Calculated properties

## AuSb<sub>2</sub>U [P4/nmm, No. 129]
r²SCAN results
calculated band gap with spin-orbit coupling: 0.00 eV

## Co<sub>5</sub>Ni<sub>6</sub>Pt [Cmmm, No. 65]
r²SCAN results
states at the Fermi level per eV per atom of its element (Co 3d): 0.75
states at the Fermi level per eV per atom of its element (Ni 3d): 0.53
states at the Fermi level per eV per atom of its element (Pt 5d): 0.43

## Au<sub>5</sub>Ca<sub>3</sub>Zn<sub>6</sub> [Pmmn, No. 59]
r²SCAN results
mean Bader charge (Ca): 1.44 e
mean Bader charge (Au): -1.11 e
mean Bader charge (Zn): 0.21 e

## O<sub>7</sub>Y<sub>2</sub>Zr<sub>2</sub> [Fd-3m, No. 227]
HSE06 results
calculated band gap: 4.41 eV